bixbyite indium(III) oxide (space group Ia-3), Os-for-In substitution, ground-state structure at each charge state q by DD-r²SCAN (remark: the supercell may bias an open shell's anisotropy; not checked against measurements) => (dE_f/dε_∥)_min over orientations, (001) biaxial strain, tension positive, q = +1, EF = E_VBM 36 meV/%, biaxial strain coefficient of the defect formation energy ((001) plane, tensile positive), highest value over all orientations, charge state +1, Fermi energy at the valence-band edge 67 meV/%, strain derivative of the defect formation energy for uniaxial stress along [110] (tensile strain positive), charge state +1, EF at the VBM, minimum over defect orientations 4 meV/%, max ∂E_form/∂ε for [110] uniaxial stress, tension positive, maximum taken over orientations, charge state q = +1, εF = VBM 25 meV/%
monoclinic zirconium dioxide, Mn-for-Zr substitution, ground-state structure at each charge state q by r²SCAN (remark: the supercell may bias an open shell's anisotropy; not checked against measurements) => strain derivative of the formation energy in charge state 0 under tensile biaxial strain in the (001) plane 180 meV/%, strain coefficient of the formation energy for uniaxial stress along [100], tension positive, charge state q = 0 25 meV/%
MgO (space group Fm-3m), Hg on Mg's site, in its lowest form at each charge by HSE06 (remark: the supercell may bias an open shell's anisotropy; not checked against measurements) => strain derivative of the defect formation energy, dE_f/dε, for biaxial tension in the (001) plane, q = +2, EF at the VBM -161 meV/%, formation energy strain slope, uniaxial tension ∥ [110], q = +2, EF − E_VBM = 0 -77 meV/%
monoclinic gallium(III) oxide, Be-for-Ga substitution, ground-state structure at each charge state q by HSE06 (remark: the supercell may bias an open shell's anisotropy; not checked against measurements) => strain derivative of the formation energy in charge state 0 under tensile biaxial strain in the (001) plane 139 meV/%, strain coefficient of the formation energy for uniaxial stress along [100], tension positive, charge state q = 0 27 meV/%
cubic yttria, complex of interstitial O and interstitial O, ground-state structure at each charge state q by HSE06 (remark: the pair may not be bound; the supercell may bias an open shell's anisotropy; not checked against measurements) => (dE_f/dε_∥)_min over orientations, (001) biaxial strain, tension positive, q = +2, EF = E_VBM -219 meV/%, biaxial strain coefficient of the defect formation energy ((001) plane, tensile positive), highest value over all orientations, charge state +2, Fermi energy at the valence-band edge -159 meV/%, strain derivative of the defect formation energy for uniaxial stress along [110] (tensile strain positive), charge state +2, EF at the VBM, minimum over defect orientations -152 meV/%, max ∂E_form/∂ε for [110] uniaxial stress, tension positive, maximum taken over orientations, charge state q = +2, εF = VBM -22 meV/%
α-aluminum oxide (space group R-3c), Ru interstitial, ground-state structure at each charge state q by r²SCAN (remark: the supercell may bias an open shell's anisotropy; not checked against measurements) => strain derivative of the defect formation energy, dE_f/dε, for biaxial tension in the (001) plane, q = +1, EF at the VBM -282 meV/%, strain derivative of the defect formation energy for uniaxial stress along [100] (tensile strain positive), charge state +1, EF at the VBM, minimum over defect orientations -122 meV/%, max ∂E_form/∂ε for [100] uniaxial stress, tension positive, maximum taken over orientations, charge state q = +1, εF = VBM -82 meV/%
hexagonal lanthana (space group P-3m1), complex of interstitial O and an Al-for-La substitution, ground-state structure at each charge state q by DD-r²SCAN (remark: the supercell may bias an open shell's anisotropy; not checked against measurements) => strain derivative of the defect formation energy, dE_f/dε, for biaxial tension in the (001) plane, q = +1, EF at the VBM 217 meV/%, strain derivative of the defect formation energy for uniaxial stress along [100] (tensile strain positive), charge state +1, EF at the VBM, minimum over defect orientations -37 meV/%, max ∂E_form/∂ε for [100] uniaxial stress, tension positive, maximum taken over orientations, charge state q = +1, εF = VBM 86 meV/%
CaF2 (space group Fm-3m), O on F's site next to a vacancy of Ca, in its lowest form at each charge by HSE06 (remark: the supercell may bias an open shell's anisotropy; not checked against measurements) => (dE_f/dε_∥)_min over orientations, (001) biaxial strain, tension positive, q = -2, EF = E_VBM -161 meV/%, biaxial strain coefficient of the defect formation energy ((001) plane, tensile positive), highest value over all orientations, charge state -2, Fermi energy at the valence-band edge -160 meV/%, strain derivative of the defect formation energy for uniaxial stress along [110] (tensile strain positive), charge state -2, EF at the VBM, minimum over defect orientations -43 meV/%, max ∂E_form/∂ε for [110] uniaxial stress, tension positive, maximum taken over orientations, charge state q = -2, εF = VBM -40 meV/%
polar orthorhombic hafnia (space group Pca21), complex of a Si-for-Hf substitution and a C-for-O substitution, ground-state structure at each charge state q by HSE06 (remark: the supercell may bias an open shell's anisotropy; not checked against measurements) => strain derivative of the defect formation energy, dE_f/dε, for biaxial tension in the (001) plane, q = +1, EF at the VBM -129 meV/%, formation energy strain slope, uniaxial tension ∥ [100], q = +1, EF − E_VBM = 0 -28 meV/%
ordered Hf0.5Zr0.5O2 (space group Pc), O vacancy, atomically ordered alloy, global-minimum geometry for each charge state q by DD-r²SCAN (remark: the supercell may bias an open shell's anisotropy; not checked against measurements) => strain derivative of the defect formation energy, dE_f/dε, for biaxial tension in the (001) plane, q = +1, EF at the VBM 40 meV/%, formation energy strain slope, uniaxial tension ∥ [100], q = +1, EF − E_VBM = 0 -5 meV/%
InGaZnO4 (IGZO) (space group P2/m), complex of a Sn-for-In substitution and a Li-for-Zn substitution, cation-ordered structure, lowest-energy configuration for each charge state by HSEsol (remark: the pair may not be bound; the supercell may bias an open shell's anisotropy; not checked against measurements) => strain derivative of the defect formation energy, dE_f/dε, for biaxial tension in the (001) plane, q = +2, EF at the VBM 154 meV/%, formation energy strain slope, uniaxial tension ∥ [100], q = +2, EF − E_VBM = 0 24 meV/%
Si2N2O (space group Cmc21), N on O's site, in its lowest form at each charge by r²SCAN (remark: the supercell may bias an open shell's anisotropy; not checked against measurements) => strain derivative of the defect formation energy, dE_f/dε, for biaxial tension in the (001) plane, q = +1, EF at the VBM -17 meV/%, formation energy strain slope, uniaxial tension ∥ [100], q = +1, EF − E_VBM = 0 10 meV/%